Task: estimate the DFT (PBE) result for ZrSiN<sub>2</sub>O in Cc.
Answer: average nearest-neighbor distance around Zr (CN = 5) 2.157 Å